Simulation summary

Q: What does PBE give for Ca2Hf3O9Pb [P4/mmm, No. 123] (constrained to the Sr2PbHf3O9 lattice)?
A: The mean distance to the nearest neighbour is 2.231 Å and the mean distance from the Ca site to its 12 nearest neighbours is 2.908 Å.

Q: What does PBEsol give for Zr4C3N [Pm-3m] (on the lattice of Ti4C3N)?
A: The bulk modulus is 602 GPa.

Q: What does MS2 give for Ba3NNa [P63/mmc, No. 194] (remark: doubtful)?
A: The density of states within about 0.2 eV of the Fermi level is 0.723 states/eV per atom.

Task: estimate the PBEsol result for As2Ba2Ca3O2 [I4/mmm, No. 139].
Answer: elastic constant C13 21.38 GPa, elastic constant C33 70.91 GPa, elastic constant C44 21.71 GPa, Poisson's ratio (Hill average) 0.248, longitudinal speed of sound in a polycrystal 4.448 km/s and transverse speed of sound in a polycrystal 2.574 km/s